Calculated properties

compound & system & functional & remark & result \\
\hline
near-interface Si vacancy, HfO$_{2}$/SiO$_{2}$ on (110) Si & 4.4 Å into the Si from interface 4, the lower (110) face of Si against SiO2, at a site bonded to 4 Si & HSE06 & one site in one model; a broken-symmetry spin state & net magnetic moment (spin only) in charge state 0 0.00 μ_B; shortest Si-Si distance across the vacancy in charge state 0 2.76 angstrom; largest atomic Hirshfeld spin population, on Si, charge state 0 -0.54 μ_B \\
an O dangling bond (backed by one Si) with Cl in place of the O near the interface of amorphous SiO2 on monolayer MoS2 & 0.5 Å into the amorphous SiO2 from interface 1 & HSE06+D3(BJ) & one site in one model & net magnetic moment (spin only) in charge state 0 0.00 μ_B; nearest-neighbor distance of the Cl atom, to Si, charge state 0 2.025 angstrom; atomic charge of Cl in the intrinsic atomic orbital basis, charge state 0 -0.30 e \\
N on O's site near the interface of Al2O3 on Al0.25Ga0.75N(0001) & 4.7 Å into the amorphous Al2O3 from interface 1, the Ga face, (0001), of Al0.25Ga0.75N against Al2O3, at a site bonded to 3 Al & HSE06 & one site in one model & net magnetic moment (spin only) in charge state +2 1 μ_B; nearest-neighbor distance of the N atom, to O, charge state +2 1.320 angstrom; atomic charge of N in the intrinsic atomic orbital basis, charge state +2 -0.41 e; largest atomic Hirshfeld spin population, on N, charge state +2 0.53 μ_B \\
O interstitial near the amorphous HfO$_{2}$/amorphous In$_{2}$O$_{3}$ interface & 1.1 Å into the amorphous In2O3 from interface 2, bonded to 2 In + 1 O at charge +2, bonded to 1 Hf + 3 In at charge -2 & HSE06 & one site in one model; the defect moves or rebonds away from this site & net magnetic moment (spin only) in charge state 0 0.00 μ_B; nearest-neighbor distance of the O atom, to In, charge state 0 2.059 angstrom; atomic charge of O in the intrinsic atomic orbital basis, charge state 0 -0.81 e \\
C vacancy near the SiO$_{2}$/4H-SiC(1$\bar{1}$00) interface & 0.2 Å into 4H-SiC from interface 1, site bonded to 1 O + 3 Si & HSE06 & one site in one model; the defect moves or rebonds away from this site; its rebonding leaves an atom further out short of a bond & net magnetic moment (spin only) in charge state -2 0.00 μ_B; closest O···Si approach across the vacancy at charge state -2 1.67 angstrom \\
interstitial H defect near the a-SiO$_{2}$/β-Ga$_{2}$O$_{3}$ interface with ($\bar{2}$01) orientation & 5.2 Å into the β-Ga2O3 from interface 2, bonded to 1 O at charge +1, bonded to 2 Ga at charge -1 & HSE06 & one site in one model & net magnetic moment (spin only) in charge state -1 0.00 μ_B; nearest-neighbor distance of the H atom, to Ga, charge state -1 1.606 angstrom; atomic charge of H in the intrinsic atomic orbital basis, charge state -1 -0.16 e \\
Au on Si's site near the interface of pseudomorphic Si0.75Ge0.25 on Si(001) & 2.1 Å deep in Si$_{0.75}$Ge$_{0.25}$, measured from interface 1, 4-fold coordinated by Si & HSE06 & one site in one model & net magnetic moment (spin only) in charge state -1 0.00 μ_B; nearest-neighbor distance of the Au atom, to Si, charge state -1 2.384 angstrom; atomic charge of Au in the intrinsic atomic orbital basis, charge state -1 0.65 e \\
Zr substituting for Al near the a-ZrO$_{2}$/a-Al$_{2}$O$_{3}$ interface & distance to interface 1 = 0.8 Å, in a-Al$_{2}$O$_{3}$, O coordination number 5 & HSE06 & one site in one model & net magnetic moment (spin only) in charge state +1 0.00 μ_B; nearest-neighbor distance of the Zr atom, to O, charge state +1 1.966 angstrom; atomic charge of Zr in the intrinsic atomic orbital basis, charge state +1 1.64 e \\
interstitial H near the interface of amorphous La2O3 on amorphous SiO2 & 5.3 Å into the amorphous La2O3 from interface 2, bonded to 1 O at charge +1, bonded to 3 La at charge -1 & HSE06 & one site in one model; the H stays a proton, with its electrons on the stack's own atoms & net magnetic moment (spin only) in charge state 0 1 μ_B; nearest-neighbor distance of the H atom, to O, charge state 0 0.979 angstrom; atomic charge of H in the intrinsic atomic orbital basis, charge state 0 0.29 e; largest atomic Hirshfeld spin population, on La, charge state 0 0.17 μ_B \\
P on Si's site with added H near the interface of SiO2 on Si0.75Ge0.25(001) strained to Si & within Si$_{0.75}$Ge$_{0.25}$, 3.5 Å from interface no. 1 & HSE06 & one site in one model; the passivant doesn't stay bonded at the defect & net magnetic moment (spin only) in charge state +2 0.00 μ_B \\
Ga interstitial near the amorphous Al$_{2}$O$_{3}$/amorphous InGa$_{3}$Zn$_{2}$O$_{8}$ interface & 2.3 Å into the amorphous InGa3Zn2O8 from interface 1, bonded to 4 O at charge +3 & HSE06 & one site in one model & net magnetic moment (spin only) in charge state +3 0.00 μ_B; nearest-neighbor distance of the Ga atom, to O, charge state +3 1.830 angstrom; atomic charge of Ga in the intrinsic atomic orbital basis, charge state +3 1.05 e \\
interstitial H near the interface of Al2SiO5 on GaN(0001) & 2.3 Å into the amorphous Al2SiO5 from interface 2, the N face, (000-1), of GaN against Al2SiO5, bonded to 2 O at charge +1, bonded to 1 Al at charge -1 & HSE06 & one site in one model; the H stays a proton, with its electrons on the stack's own atoms & net magnetic moment (spin only) in charge state 0 1 μ_B; nearest-neighbor distance of the H atom, to O, charge state 0 0.957 angstrom; atomic charge of H in the intrinsic atomic orbital basis, charge state 0 0.40 e; largest atomic Hirshfeld spin population, on Si, charge state 0 0.33 μ_B \\